Within HISS, Se3 Te1 Ti1 Zr1 in P3m1 is found to have a density of states within about 0.2 eV of the Fermi level of 0.093 states/eV per atom.

Ta2NbN3 in P-62c was studied in LAK, where its volume equals 11.7 Å³ per atom.

Mo1 Sn1 W6 in Pm3̄ was studied in HSE06, where its bulk modulus equals 289 GPa.

Ag1 Au1 Sn1 in I4mm was studied in LDA, where its density of states within about 0.2 eV of the Fermi level equals 0.282 states/eV per atom and its mean Fermi velocity equals 10.48 10⁵ m/s.

wurtzite-kesterite copper zinc silicon sulfide (+1.2% biaxial strain in the (100) plane) was studied in SevenNet-l3i5 (machine-learned potential), where its energy relative to the unstrained cell equals 1.820 meV/atom and its mean in-plane stress, positive in tension equals 1.315 GPa.

Within r2SCAN, C1 Ga1 Re2 in P6₃/mmc is found to have a volume of 12.4 Å³ per atom.

Ni1 Ru2 W1 in P4/mmm (-1% uniaxial strain along [001]) was studied in r2SCAN, where its lattice constant a equals 3.836 Å, its lattice constant c equals 3.607 Å, its density equals 13.91 g/cm³, its mean distance to the nearest neighbour equals 2.633 Å, its shortest distance from Ru to its first shell of neighbours equals 2.633 Å and its longest distance from Ru to its first shell of neighbours equals 2.712 Å.

Within HSEsol, ordered Mg₀.₅Cd₁.₅Pd in P6/mmm (on the lattice of MgPd2Zn3) is found to have a density of states within about 0.2 eV of the Fermi level of 0.303 states/eV per atom.

Within r2SCAN, Ag2 Ba1 P2 Sr1 in P3̄m1 (-1.2% biaxial strain in the (0001) plane) is found to have a lattice constant a of 4.401 Å, a lattice constant c of 8.697 Å, a density of 5.720 g/cm³, a mean distance to the nearest neighbour of 2.806 Å, a shortest distance from Ba to its first shell of neighbours of 3.406 Å and a longest distance from Ba to its first shell of neighbours of 3.428 Å.

Within rev-vdW-DF2, S1 Se2 Te3 Zn6 in C2 is found to have a formation energy of -0.37 eV per atom.

Within PET-OMat-S (machine-learned potential), Ba3 Bi2 Fe1 O9 in P3̄m1 (+2.25% shear strain between [11-20] and [1-100]) is found to have an energy relative to the unstrained cell of 1.564 meV/atom and a shear stress of 1.433 GPa.

Ga3 La2 Ni1 in Pmm2 was studied in HSE06, where its volume equals 22.5 Å³ per atom.